DFT results

tetragonal ScGeSbO6 (space group P42nm, no. 102), hole trapped by its own lattice distortion; DFT-r2SCAN; self-trapping energy E_ST 0.27 eV; height of the level above the top of the valence band 1.40 eV; structural distortion energy ΔE_dist 1.13 eV; barrier height for site-to-site hopping 0.27 eV